Calculated properties

Calculations on a free-standing (001) slab of tetragonal (P42/nmc) HfO2 with 6 cation layers (indices based on a 3.6 × 3.6 × 5.2 Å unit cell, F substituted for 1 O per 25 Å² on each face, 2 F per O removed) with LDA on r2SCAN+rVV10 geometries (remark: not checked against measurements; the film left that phase as it relaxed, and what it became depends on the search) yield an area-normalized excess energy ΔE/2A (average of both faces, relative to the crystal and free HF and H2O at 0 K) of -0.128 J/m^2, an energy measured from bulk monoclinic (P21/c) and reservoirs of free HF and H2O at 0 K of 80.7 meV per cation, a reaction energy ΔEr of the pristine film with HF, releasing H2O, per O replaced by 2 F (negative if favourable) of -2.977 eV and an abs. face-to-face vacuum-level offset of 0.00 eV.
Calculations on a substrate-free ZrO2 film with a thickness of 8 cation layers, cut parallel to the (011) plane of the polar Pca21 crystal (polar c axis, coverage of 1 NH3 per 38 Å² on each face) with LDA on r2SCAN+rVV10 geometries (remark: not checked against measurements; includes the effect of the field from its faces' net charge; it may have no barrier to the lower form; only metastable) yield a surface excess energy per unit area relative to the parent crystal and gaseous NH3 at 0 K, averaged over both sides of 1.190 J/m^2 and a ΔE vs. bulk m-phase (P21/c) and free NH3 at 0 K of 391.3 meV per cation.
With PBEsol on r2SCAN+rVV10 geometries, we obtain for a substrate-free Hf0.5Zr0.5O2 film with a thickness of 8 cation layers, cut parallel to the (011) plane of the polar Pca21 crystal (polarization along c, Hf and Zr on alternating planes, (1×2) surface cell of 75 Å² with 3 OH⁻ bound to the positive side and 3 H⁺ to the negative side) (remark: not checked against measurements; includes the effect of the field from its faces' net charge; it may have no barrier to the lower form; only metastable) a surface excess energy per unit area relative to the parent crystal and gaseous H2O at 0 K, averaged over both sides of 0.933 J/m^2 and a ΔE vs. bulk m-phase (P21/c) and free H2O at 0 K of 328.0 meV per cation.